Calculated properties

DFT-PBEsol gives HgMgTe2 (P3m1) a minimum optical phonon frequency ω_min at the Γ point (imaginary modes negative) of 25.84 cm^-1.